## Cr2 Ge4 Mg1 O12 in C2, no. 5
r2SCAN+U and HSE06 results
elastic constant C11: 183 GPa
elastic constant C12: 109 GPa
elastic constant C13: 119 GPa
elastic constant C22: 186 GPa
elastic constant C23: 54.8 GPa
elastic constant C33: 172 GPa

## YCuSc4S8 in R3m
DFT-r2SCAN results
elastic constant C11: 114 GPa
elastic constant C12: 54.9 GPa
elastic constant C13: 53.1 GPa
elastic constant C33: 127 GPa
elastic constant C44: 23.9 GPa
elastic constant C14: 5.5 GPa

## O4 P1 Rb1 Zn1 in P21, no. 4
DFT-r2SCAN results
elastic constant C44: 27.1 GPa
elastic constant C55: 23.1 GPa
elastic constant C66: 17.7 GPa
elastic constant C15: 2.8 GPa
elastic constant C25: -6.1 GPa
elastic constant C35: 2.2 GPa

## Cd1 S2 Zn1 in Pmn21, no. 31
DFT-r2SCAN results
elastic constant C44: 21.6 GPa
elastic constant C55: 20.4 GPa
elastic constant C66: 23.2 GPa

## Ag1 Ge1 In1 Se4 in I-4, no. 82
r2SCAN+rVV10 and r2SCAN results
elastic constant C11: 52.2 GPa
elastic constant C12: 28.7 GPa
elastic constant C13: 30.5 GPa
elastic constant C33: 50.7 GPa
elastic constant C44: 24.8 GPa
elastic constant C66: 28.1 GPa

## Ge1 Mo1 O4 in I41md, no. 109
r2SCAN+U and HSE06 results
elastic constant C11: 492 GPa
elastic constant C12: 37.2 GPa
elastic constant C13: 168 GPa
elastic constant C33: 531 GPa
elastic constant C44: 95.8 GPa
elastic constant C66: 52.5 GPa

## AuBrF6 in P21
r2SCAN+rVV10 and r2SCAN results
elastic constant C44: 9.3 GPa
elastic constant C55: 7.7 GPa
elastic constant C66: 4.6 GPa
elastic constant C15: 4.2 GPa
elastic constant C25: 2.8 GPa
elastic constant C35: -2.8 GPa

## Cu3VTeS3 in R3m
DFT-r2SCAN results
elastic constant C11: 76.5 GPa
elastic constant C12: 24.2 GPa
elastic constant C13: 31.7 GPa
elastic constant C33: 76.5 GPa
elastic constant C44: 32.6 GPa
elastic constant C14: 3.6 GPa

## As1 Ba1 Cu1 in P-6m2, no. 187
r2SCAN+rVV10 and r2SCAN results
elastic constant C11: 125 GPa
elastic constant C12: 37.6 GPa
elastic constant C13: 27.1 GPa
elastic constant C33: 108 GPa
elastic constant C44: 32.9 GPa

## Al1 In1 Se3 in Cmc21, no. 36
r2SCAN+rVV10 and r2SCAN results
elastic constant C44: 3.3 GPa
elastic constant C55: 24.7 GPa
elastic constant C66: 12.9 GPa

## In2 S1 Te2 in Imm2, no. 44
r2SCAN+rVV10 and r2SCAN results
elastic constant C44: 15.5 GPa
elastic constant C55: 19.4 GPa
elastic constant C66: 7.1 GPa

## Hg1 Se4 Zn3 in Pmn21, no. 31
r2SCAN+rVV10 and r2SCAN results
elastic constant C44: 20.0 GPa
elastic constant C55: 20.1 GPa
elastic constant C66: 22.6 GPa

## Ge1 O8 S2 in R3, no. 146
DFT-r2SCAN results
elastic constant C15: -1.1 GPa

## Cd2 Se1 Te3 Zn2 in C2, no. 5
r2SCAN+rVV10 and r2SCAN results
elastic constant C46: -0.1 GPa

## P1 Sb3 Sn2 Zn2 in C2, no. 5
r2SCAN+rVV10 and r2SCAN results
elastic constant C11: 94.4 GPa
elastic constant C12: 41.2 GPa
elastic constant C13: 30.2 GPa
elastic constant C22: 82.4 GPa
elastic constant C23: 42.6 GPa
elastic constant C33: 93.7 GPa

## Bi1 N1 O5 Sr1 in Cm, no. 8
DFT-r2SCAN results
elastic constant C44: 19.6 GPa
elastic constant C55: 17.1 GPa
elastic constant C66: 19.5 GPa
elastic constant C15: -3.5 GPa
elastic constant C25: 0.1 GPa
elastic constant C35: 1.6 GPa